Formula & Symmetry & Case & Method & Remark & low-frequency dielectric constant & measured \\
\hline
Ge3N4 & P31c & +2.4% uniaxial strain along [11-20] & r2SCAN & - & 9.2 & Ge3N4 (phase not stated): static permittivity 6.5 (film) \\
Sn$_{3}$Pb$_{5}$O$_{12}$ & P1 & under biaxial strain of -0.5% in the (001) plane & PBEsol & doubtful: the cell may not be fully relaxed & 26.8 & - \\
Cu$_{2}$CdCl$_{4}$ & P-42m & keeping the Cu$_{2}$ZnCl$_{4}$ lattice & r2SCAN+D3(BJ) & doubtful & 8.1 & - \\
K2NiF4-type dicalcium silicate & I4/mmm & +0.8% uniaxial deformation along [110] & r2SCAN+D4 & - & 14.9 & - \\